Calculated properties

Q: What does rev-vdW-DF2 give for the reaction CH3CH2OH* → CH3CH2O* + H* on Ru(0001) precovered with 1.9 chd per nm² (1.59 nm² cell, chd: 1,3-cyclohexadiene)?
A: The transition-state O–H bond length for the bond being broken is 1.40 Å, the TS imaginary mode frequency with a frozen slab (absolute value) is 1193 cm-1, the net Bader charge of the adsorbate at the transition state is -0.39 e and the ΔE_ZPE‡ for the forward reaction is -0.22 eV.

Task: estimate the rev-vdW-DF2 result for the reaction OH* → H* + O* on Al-terminated D023-ZrAl3(110).
Answer: transition-state O–H bond length for the bond being broken 1.35 Å, TS imaginary mode frequency with a frozen slab (absolute value) 1403 cm-1, net Bader charge of the adsorbate at the transition state -1.49 e and ΔE_ZPE‡ for the forward reaction -0.18 eV

Q: What does rev-vdW-DF2 give for H2O* → OH* + H* on Ir(111) precovered with 2.9 CH2CHCH2/nm² (slab area 1.03 × 10⁻¹⁴ cm² per cell)?
A: The transition-state O–H bond length for the bond being broken is 1.40 Å, the TS imaginary mode frequency with a frozen slab (absolute value) is 1094 cm-1, the net Bader charge of the adsorbate at the transition state is -0.22 e and the ΔE_ZPE‡ for the forward reaction is -0.12 eV.

Task: estimate the rev-vdW-DF2 result for HCOOH* → HCOO* + H* on Rh(211) precovered with 9.4 CO/nm² (slab area 1.07 × 10⁻¹⁴ cm² per cell).
Answer: transition-state O–H bond length for the bond being broken 2.59 Å, TS imaginary mode frequency with a frozen slab (absolute value) 53 cm-1, net Bader charge of the adsorbate at the transition state -0.57 e and ΔE_ZPE‡ for the forward reaction -0.16 eV

Task: estimate the rev-vdW-DF2 result for the CHOH* → HCO* + H* step on ZrSi2(021) with Si termination and axes c < a < b.
Answer: transition-state O–H bond length for the bond being broken 1.29 Å, TS imaginary mode frequency with a frozen slab (absolute value) 1286 cm-1, net Bader charge of the adsorbate at the transition state -1.38 e and ΔE_ZPE‡ for the forward reaction -0.21 eV

Task: estimate the rev-vdW-DF2 result for the reaction HCOOH* → HCOO* + H* on Mo(110) precovered with 3.6 PF3 per nm² (1.12 nm² cell).
Answer: transition-state O–H bond length for the bond being broken 1.27 Å, TS imaginary mode frequency with a frozen slab (absolute value) 1326 cm-1, net Bader charge of the adsorbate at the transition state -1.06 e and ΔE_ZPE‡ for the forward reaction -0.20 eV

Q: What does rev-vdW-DF2 give for the reaction acac* + H2O2* → Hacac* + OOH* on Cu(111) (Hacac: acetylacetone (enol), acac: acetylacetonate)?
A: The transition-state O–H bond length for the bond being broken is 1.40 Å, the O–H distance in the transition state, forming bond is 1.10 Å, the TS imaginary mode frequency with a frozen slab (absolute value) is 103 cm-1, the net Bader charge of the adsorbate at the transition state is -0.70 e and the ΔE_ZPE‡ for the forward reaction is -0.04 eV.

Q: What does rev-vdW-DF2 give for the decomposition of chemisorbed or physisorbed CCOH to surface-bound CCO and H on Al/Ru-terminated RuAl(110)?
A: The transition-state O–H bond length for the bond being broken is 1.31 Å, the TS imaginary mode frequency with a frozen slab (absolute value) is 1527 cm-1, the net Bader charge of the adsorbate at the transition state is -0.87 e and the ΔE_ZPE‡ for the forward reaction is -0.20 eV.